When the (110) surface of Cs4PdTe2Br2 [Cmmm] (another cut) is calculated with r2SCAN+rVV10 (remark: may be polar), the surface energy is 0.37 J/m².
When a (1 $\bar{1}$ 2) slab of Li$_{4}$Mg$_{3}$Zn$_{9}$In$_{4}$S$_{20}$ [P1, No. 1] is calculated with r2SCAN+rVV10, the surface energy is 0.73 J/m².
When the (100) surface of BaZr4N6 [P2/c] is calculated with r2SCAN (remark: may be polar), the surface energy is 1.83 J/m².
We ran r2SCAN on a (10$\bar{1}$3) slab of WPN [P$\bar{6}$m2, No. 187] and found that its surface energy is 1.84 J/m².
When the (100) surface of Li2ZnF4 [P4122] is calculated with r2SCAN, the surface energy is 0.70 J/m².
We ran r2SCAN+rVV10 on a (10$\bar{1}$3) slab of hcp xenon and found that its surface energy is 0.07 J/m².
We ran r2SCAN on a (0 0 1) slab of ordered Ga$_{0.5}$Al$_{0.5}$N [P$\bar{4}$m2, No. 115] and found that its surface energy is 3.37 J/m².
We ran r2SCAN on the (100) surface of Ti5Re3OsPd [P4/mmm] and found that its surface energy is 2.85 J/m².
We ran r2SCAN on a (20$\bar{2}$1) slab of NbMoNi$_{6}$ [P$\bar{6}$m2, No. 187] (no spin) and found that its surface energy is 2.51 J/m².
We ran r2SCAN on a (1 1 0) slab of NaSbSe$_{2}$ [Fd$\bar{3}$m, No. 227] and found that its surface energy is 0.21 J/m².
When a (3 3 1) slab of Mg$_{2}$RhGa [Fm$\bar{3}$m, No. 225] is calculated with r2SCAN+rVV10, the surface energy is 0.99 J/m².
We ran r2SCAN on a (1 3 0) slab of KLu$_{2}$CuS$_{4}$ [Cmcm, No. 63] (another cut) and found that its surface energy is 0.65 J/m².
When a (3 1 $\bar{1}$) slab of AlWO$_{4}$ [C2/m, No. 12] is calculated with r2SCAN, the surface energy is 1.48 J/m².
When a (1 0 0) slab of LaI$_{2}$Cl [I4/m, No. 87] is calculated with r2SCAN+rVV10, the surface energy is 0.17 J/m².
We ran r2SCAN on the (101) surface of Hf5Au10Zn3In2 [I4/mmm] and found that its surface energy is 1.33 J/m².
We ran r2SCAN on a (1 1 1) slab of Tl$_{2}$Ge$_{2}$O$_{7}$ [Fd$\bar{3}$m, No. 227] (remark: may be polar) and found that its surface energy is 1.22 J/m².
When a (0 0 1) slab of Bi$_{3}$SnO$_{7}$ [C222$_{1}$, No. 20] is calculated with r2SCAN+rVV10 (remark: perhaps lowered by a distortion), the surface energy is 0.78 J/m².
We ran r2SCAN+rVV10 on a (0 0 1) slab of Sr(NO$_{3}$)$_{2}$ (strontium dinitrate) [P2$_{1}$/c, No. 14] and found that its surface energy is 0.22 J/m².
We ran r2SCAN+rVV10 on a (10$\bar{1}$7) slab of Sr$_{3}$Mg$_{2}$As$_{2}$Se$_{2}$ [R$\bar{3}$m, No. 166] and found that its surface energy is 0.59 J/m².
When a (0 0 1) slab of ordered SbTe$_{0.5}$Se$_{1.5}$ [P2$_{1}$/m, No. 11] is calculated with r2SCAN+rVV10, the surface energy is 0.27 J/m².
We ran r2SCAN on a (1 3 0) slab of MgNiGe$_{2}$O$_{6}$ [C2/c, No. 15] and found that its surface energy is 1.10 J/m².
We ran r2SCAN+rVV10 on a (0 0 1) slab of NbTe$_{2}$Se$_{2}$ [C2/c, No. 15] and found that its surface energy is 0.20 J/m².
When a (0 0 1) slab of CdSc$_{4}$Hf(AsO$_{4}$)$_{6}$ [C2, No. 5] is calculated with r2SCAN, the surface energy is 1.91 J/m².
We ran r2SCAN on a (2 1 1) slab of KBaScMoO$_{6}$ [P4$_{2}$/mmc, No. 131] and found that its surface energy is 1.07 J/m².